Computed values

adsorbed TiO on N/Ti-terminated TiN(100) by r²SCAN+rVV10//rev-vdW-DF2 (remark: the same calculation in rev-vdW-DF2 missed its lab check) → E$_{f}$ [reference phases: Ti(s), H$_{2}$O(g), H$_{2}$(g)] -0.71 eV
wurtzite ZnO(0001) sandwiched between short-circuited Re(0001) electrodes, 8 cation planes thick, hcp Re strained to fit the film, single domain, at the interface that the polarization points toward by r²SCAN+rVV10 (remark: not checked against measurements; an interface reacted) → areal density of contacts between zinc in the film and rhenium in the electrode 25.9 per nm², shortest contact distance between film Zn and electrode Re atoms 2.77 Å, average Zn–Re contact length (Zn in the film, Re in the electrode) 2.83 Å
amorphous ternary oxide containing gallium and zinc in a mole ratio of 2 to 1, Ga atom (bonded to 4 O; to 5 O without the defect; 2.59 Å from the defect) at an O vacancy (charge +2; the missing O was bonded to 3 Ga; nearest metals Ga at 2.1 Å, Ga at 2.1 Å, Ga at 2.6 Å, Ga at 2.8 Å and Zn at 2.9 Å) by HSE06 on r²SCAN geometries (remark: such values missed their lab check; a learned potential made the glass) → gallium-71 quadrupolar coupling C_Q 14.7 MHz
wolfram in Pm$\bar{3}$n, Cd diffusion by exchange with a vacancy, W-site substitutional–vacancy pair, vacancy also on the W site by DFT-r2SCAN → Bader atomic charge of cadmium in the transition-state configuration -0.17 e, local magnetic moment on Cd in the transition state 0 Bohr magnetons, saddle-point relaxation volume -2.2 Å³, shortest Cd–W separation in the transition-state geometry 2.62 Å
wet-etch reaction in which HF in water breaks the Si-Si bond of silicon modeled as a Si(OH)$_{3}$-SiH(SiH$_{3}$)$_{2}$ cluster, explicit solvation by 3 further H2O, 1 mol dm⁻³ etchant, by an associative mechanism by ωB97M-V/SMD//B3LYP-D4 (remark: this method missed its lab check) → electronic energy change on forming the reactant complex from the isolated reactants -42.9 kJ mol⁻¹, TS1 electronic energy relative to the free reactants (Si-F bond forms) -16.0 kJ mol⁻¹, electronic energy of the first intermediate (adduct) relative to the separated reactants -34.6 kJ mol⁻¹, electronic energy change from the separated reactants to the second transition state, in which the Si–Si bond is cleaved -4.9 kJ mol⁻¹, electronic energy of the post-cleavage intermediate Int2 (new ligand on the central atom) relative to the separated-reactant asymptote -23.9 kJ mol⁻¹, ΔE(TS3, H transfer) relative to isolated reactants -17.6 kJ mol⁻¹
bare MgO(100), ligand transfer O* + BF3 → O-BF2* + F*, which hands F to a top Mg atom (originally bonded to 5 O), 1.41 nm² cell by r²SCAN+rVV10 (remark: not checked against measurements; a lower path may exist; the saddle may be that of another motion) → E(TS) − E(adsorbed state) 2.30 eV, ΔE$_{TS}$ (relative to the separated reactants) -0.01 eV, reverse barrier 0.03 eV
wurtzite ZnO in P63mc, Pd migration by the interstitial mechanism, path: the lowest for long-range travel, charge 0 by DFT-HSE06 (remark: a rival form or path lies close; not checked against measurements) → volume of migration, defined as +∂E$_{m}$/∂p 0.2 Å³, ∂E$_{m}$/∂ε$_{biax}$ in the (001) plane, tensile strain positive -5 meV/%, smallest signed change in migration barrier per unit tensile strain over all orientations, uniaxial stress along [100] -7 meV/%, (∂E$_{m}$/∂ε)_max over orientations, uniaxial stress along [100], tension positive 3 meV/%
gaseous TeCl(OSiMe3), name: chloro(trimethylsiloxo)tellurium by ωB97M-V//ωB97X-D3(BJ) → Te-centred 5p character of the orbital holding the additional electron in the structurally relaxed anion 84 %, Cl-centred 3p character of the orbital holding the additional electron in the structurally relaxed anion 9 %, O-centred 2p character of the orbital holding the additional electron in the structurally relaxed anion 6 %, r$_{rms}$ (added-electron orbital, anion at its optimized geometry) 1.8 Å
the reaction SiCH3* + H* → CH4* + Si* on Co/Si-terminated CoSi2(110) by harmonic transition-state theory on r²SCAN+rVV10//rev-vdW-DF2 (remark: the same calculation in rev-vdW-DF2 missed its lab check on barriers) → log10 k$_{fwd}$ (s⁻¹ per site, unit coverages) at 200 °C -10.9, log10 k$_{fwd}$ (s⁻¹ per site, unit coverages) at 300 °C -6.7, log10 k$_{fwd}$ (s⁻¹ per site, unit coverages) at 400 °C -3.7, log10 of the reverse rate coefficient in s⁻¹ per surface site at 300 °C, for unit coverages of the reacting species -0.8
gaseous SnFBr2, name: dibromofluorotin by binary-encounter-Bethe (BEB) theory on Hartree-Fock orbitals with an ωB97M-V threshold (remark: this method missed its lab check) → maximum total electron-impact ionization cross section 11.6 Å²
amorphous ternary oxide containing gallium and zinc in a mole ratio of 1 to 2, O atom (bonded to 4 Zn; 3.32 Å from the defect) at interstitial H (charge -1; as H on metal; nearest metals Zn at 1.6 Å, Zn at 1.8 Å, Ga at 3.2 Å, Ga at 3.4 Å and Zn at 3.5 Å) by DFT-r2SCAN (remark: such values missed their lab check; a learned potential made the glass; usually not the lowest form at this charge; includes a lasting rearrangement of the glass) → nuclear quadrupole coupling constant C_Q of ¹⁷O 1.48 MHz, quadrupolar asymmetry parameter η$_{Q}$ 0.49
monoclinic gallia, Zr–Ca complex ($\mathrm{Zr_{Ga}}$–$\mathrm{Ca_{Ga}}$), charge +1, spin 1/2, on the Ga site with 6 O at a mean 2.00 Å and the Ga site with 6 O at a mean 2.00 Å, about C1 symmetry, nucleus: Zr with 6 O at 1.96 to 2.18 Å, part of the defect, 5.15 Å from the atom with the most spin by r²SCAN on HSE06 geometries → C$_{Q}$(⁹¹Zr) 12.0 MHz, Voronoi atomic spin population ρ 0.000 electrons
reactant complex of the gas-phase ligand exchange WO2Cl2 + Al(N(CH3)2)3 → WO2(N(CH3)2)Cl + Al(N(CH3)2)2Cl, spin multiplicity 1 by ωB97X-D3(BJ) → ΔS with respect to the free reactants at 298 K and 1 bar -198.2 J/(mol K), bond length d_O–Al of the additional bond between the two reacting species 1.84 Å, MBO(O–Al) for the additional bond between reactants 1 and 2 0.69, net Hirshfeld charge on the first reactant moiety -0.10 e
orthorhombic yttrium trifluoride, Br replacing F ($\mathrm{Br_{F}}$), at the 4c position surrounded by 3 Y and 8 F atoms at 2.63 Å on average, optimal growth conditions for incorporation there, with Br and F chemical potentials of -2.82 and -5.93 eV referenced to the pure elements by r²SCAN with HSE06 band edges (remark: an unsure finite-size correction; not checked against measurements) → formation energy E$_{f}$ of the defect with charge +4 for a Fermi level at the top of the valence band -5.46 eV, formation energy E$_{f}$ of the defect with charge +3 for a Fermi level at the top of the valence band -3.90 eV
a-InGaZnO (In:Ga:Zn = 3:1:1), In atom (bonded to 6 O; 3.98 Å from the defect) at an O vacancy holding two H (charge +2; as one H on metal and a hydroxyl; the missing O was bonded to 2 In and 1 Ga; nearest metals Ga at 1.7 Å, In at 2.3 Å, In at 2.9 Å, In at 3.3 Å and Zn at 3.4 Å) by LAK on r²SCAN geometries (remark: such values missed their lab check, which had only other elements; a learned potential made the glass; includes a lasting rearrangement of the glass) → QCC C_Q for In-115 175 MHz
[TaO(C$_{6}$H$_{5}$O$_{7}$)(OH)$_{2}$]2- (solvent: water), distorted octahedral, singlet, ligand bound by 1 alcohol O and 2 carboxyl O, protonated at carboxyl O; ligand, in any protonation state: citrate by B3LYP-D4/C-PCM with no outer waters → r(O–H) for the most positive H 0.969 Å, zero-point vibrational energy (ZPVE) 384.2 kJ mol⁻¹, Ta coordination number 6
a Si vacancy near the interface of pseudomorphic Si0.5Ge0.5 on Si(001), 2.0 Å into the Si from interface 1, at a site bonded to 4 Si by HISS (remark: one site in one model; one charge is only metastable; a nearby site is lower; a lower state of another sort isn't counted; the same calculation in HSE06 missed its lab check) → ε(+2/+1) − E$_{VBM}$, Si$_{0.5}$Ge$_{0.5}$ -0.34 eV, ε(+2/0) − E$_{VBM}$, Si$_{0.5}$Ge$_{0.5}$ -0.25 eV, ε(+1/0) − E$_{VBM}$, Si$_{0.5}$Ge$_{0.5}$ -0.16 eV
Al$_{3}$Pt$_{2}$ in P$\bar{3}$m1, substrate-free layer, 0.42 nm thick, parallel to the (01$\bar{1}$2) plane, number of atomic layers N = 6 by RPBE on rescaled r²SCAN geometries (remark: not checked against measurements) → formation energy per atom relative to the parent bulk crystal at 0 K 0.615 eV atom⁻¹, (E − E$_{bulk}$)/A at 0 K (A the nominal surface area) 1.28 J/m²
beta-Si3N4 in P63/m, Ir on Si's site, charge -2, spin 1/2, about C1 symmetry, nucleus: Ir with 5 N at 2.01 to 2.43 Å, part of the defect and with the most spin by DD-PBE0 on HSE06 geometries (remark: transition-metal guests' couplings missed their lab check; the ground state is unsure; much of the isotropic part may be the PAW potential's error; the PAW potential made test molecules' isotropic parts too large; the orbital term is left out, and may be large; the isotropic part lacks core polarization) → ¹⁹³Ir isotropic hyperfine parameter a 0.79 MHz
otherwise hydrogen-covered silicon (110) surface, reaction CH3* + H* → CH4(g) (recombinative desorption) at two top atoms that face each other across a trough (Si-CH3 and Si-H), 1.25 nm² slab cell by transition-state theory on HSE06-D3(BJ)//r²SCAN+rVV10 with a CCSD(T) cluster correction (remark: r2SCAN+rVV10 missed its lab check on barriers) → log₁₀ of the first-order rate constant for crossing the barrier from the start of the path, in s⁻¹, at 400 °C -10.9, log₁₀ of the first-order rate constant for crossing the barrier from the start of the path, in s⁻¹, at 600 °C -5.3, log₁₀ of the first-order rate constant for crossing the barrier from the start of the path, in s⁻¹, at 800 °C -1.8, log₁₀ of the first-order rate constant for crossing the barrier from the start of the path, in s⁻¹, at 1000 °C 0.6
m-hafnium dioxide, H–Ta complex ($\mathrm{H_{i}}$–$\mathrm{Ta_{Hf}}$), spin state with total moment 1 μB for defect charge -1 and 2 μB for defect charge -2, metastable form of the defect at charge -1 by DFT-r2SCAN (remark: the pair isn't bound at some charges) → mass-weighted displacement ΔQ between charge states -1 and -2 1.81 amu^½ Å, largest atom displacement on changing charge state, -1/-2 0.14 Å
V_O + N near the interface of a-HfO$_{2}$ on a-Al$_{2}$O$_{3}$, within non-crystalline Al$_{2}$O$_{3}$, 0.1 Å from interface no. 1 by HISS (remark: one site in one model; shallow levels aren't counted; the defect moves or rebonds away from this site; a nearby site is lower; a lower state of another sort isn't counted; includes a wider rearrangement of the stack; a more oxidized form may be more stable; its depth differs with its charge) → stable defect charge at E$_{F}$ − E$_{V}$ = 0, with E$_{V}$ that of a-HfO$_{2}$ 5 e, stable defect charge for the Fermi level at the bottom of the conduction band of amorphous HfO$_{2}$ -1 e
Al(CH3CH(CH2)CH3)2Cp adsorbed on Al-terminated D023-ZrAl3(110) by detailed balance with unit sticking on r²SCAN+rVV10//rev-vdW-DF2 (remark: the same calculation in rev-vdW-DF2 missed its lab check on binding energies; some starts fell apart, so it may be short-lived) → common logarithm of the desorption rate coefficient k$_{des}$ in s⁻¹ at 200 °C 5.1, common logarithm of the desorption rate coefficient k$_{des}$ in s⁻¹ at 300 °C 7.4, common logarithm of the desorption rate coefficient k$_{des}$ in s⁻¹ at 400 °C 9.1
Si$_{2}$Cl$_{6}$* → SiCl$_{2}$SiCl$_{3}$* + Cl* step on Si-terminated NbSi$_{2}$(10$\bar{1}$2) at a CH$_{3}$ precoverage of 6.5 nm⁻², simulation cell of 1.53 nm² in the surface plane by optB88-vdW//rev-vdW-DF2 (remark: the same calculation in rev-vdW-DF2 missed its lab check on clean surfaces' barriers; the surface itself rearranges; the layer rearranges into a higher form than its reference, and a lower one may exist; may include a further rebuilding of the surface; any barrier to entering the layer is left out; no saddle, and the path may rise further) → maximum energy along the proposed reaction path, relative to the gas-phase reactant 0.91 eV
alpha-aluminium oxide in R$\bar{3}$c, Cu–La complex ($\mathrm{Cu_{i}}$–$\mathrm{La_{Al}}$), charge 0, spin 1/2, about C1 symmetry, nucleus: O with 3 Al at 1.78 to 1.92 Å and 1 Cu at 1.95 Å, 1.95 Å from the atom with the most spin by DFT-HSE06 (remark: this charge is never the stable one) → ¹⁷O isotropic hyperfine coupling constant -174 MHz, A$_{dip}$(¹⁷O) (A∥ = A$_{iso}$ + 2A_dip) -22.1 MHz, ¹⁷O NQCC 2.37 MHz, electric field gradient asymmetry parameter 0.88, Voronoi atomic spin population ρ 0.143 electrons, s contribution to the site's PAW-sphere spin magnetisation 0.019 electrons
amorphous LaAlO3, reaction La-O + CH3OH → La-OCH3 + H-O of one molecule with one La-O bond, at one 2.33 Å bond picked as typical, with the attacked La bonded to 7 O, and the leaving O to 1 Al and 2 La at angles of 98° and 131° to the bond by PBE0-D3(BJ) on r²SCAN+rVV10 geometries (remark: a learned potential made the glass) → calculated supercell bandgap at the Γ point prior to insertion of the molecule 6.04 eV, calculated band gap E$_{g}$ of the simulation cell (Γ point, pre-reactive complex) 6.01 eV
cyclo[CCCCHCH]* -> CCHCHCC* on Si/Ti-terminated Ti$_{5}$Si$_{3}$(0001) by harmonic transition-state theory on optB88-vdW//rev-vdW-DF2 (remark: the same calculation in rev-vdW-DF2 missed its lab check on barriers; the program warned about an electronic state) → 200 °C forward rate constant, log10(k/s⁻¹) -0.2, 300 °C forward rate constant, log10(k/s⁻¹) 2.2, 400 °C forward rate constant, log10(k/s⁻¹) 3.8, base-10 logarithm of the reverse reaction rate constant in s⁻¹ at 300 °C 8.5
hexagonal boron nitride, N on the B site ($\mathrm{N_{B}}$), μ$_{tot}$(q = +2) = 0 μB, μ$_{tot}$(q = +1) = 1 μB by DFT-r2SCAN (remark: one charge would lose its carrier to a band) → mass-weighted displacement ΔQ between charge states +2 and +1 0.42 amu^½ Å, largest atom displacement on changing charge state, +2/+1 0.04 Å
monoclinic ZrO2 in P21/c, Cl on O's site next to Sc on Zr's site, charge -1, spin 1/2, on the O site with 3 Zr at a mean 2.09 Å, about C1 symmetry, nucleus: Zr with 7 O at 2.03 to 2.30 Å, 4.0 Å from the atom with the most spin by r²SCAN on HSE06 geometries (remark: not checked against measurements) → C$_{Q}$(⁹¹Zr) -27.4 MHz
Al$_{3}$O$_{3}$N glass, reaction Al-N + NH3 → Al-NH2 + H-N of one molecule with one Al-N bond, lowest obtained in a survey of bonds of the same type by r²SCAN+rVV10 (remark: barely checked against measurements; a learned potential made the glass; probably about 0.2 eV too low, to judge by coupled cluster on molecules; the search is unsure in glasses with a metal; the molecule may have easier ways to react) → transition-state energy relative to the gas-phase molecule and pristine glass 1.10 eV
hafnium zirconate in Pc, Y–Sc complex ($\mathrm{Y_{Zr}}$–$\mathrm{Sc_{Hf}}$), polar orthorhombic phase, Hf and Zr in alternate (001) planes, charge -1, spin 1/2, about C1 symmetry, nucleus: Hf with 7 O at 2.03 to 2.26 Å, 4.55 Å from the atom with the most spin by r²SCAN on HSE06 geometries (remark: this charge is never the stable one; the isotropic part lacks core polarization) → isotropic hyperfine coupling constant of ¹⁷⁷Hf 3.79 MHz, axial part (A∥ − A$_{iso}$)/2 of the ¹⁷⁷Hf hyperfine tensor 1.75 MHz
aqueous conversion of [As(C4H3O6)(OH)]⁻ (trigonal pyramidal, singlet, ligand bound by 1 alcohol O and 1 carboxyl O, protonated at alcohol O) to [As(C4H3O6)(OH)(H2O)]⁻ (seesaw, singlet, ligand bound by 1 alcohol O and 1 carboxyl O, protonated at alcohol O), balanced by liquid water; ligand, in any protonation state: L-tartrate by r²SCAN-D4/SMD//B3LYP-D4 with no outer waters (remark: not checked against measurements) → Gibbs energy change under standard-state conditions at 25 °C 11.8 kJ mol⁻¹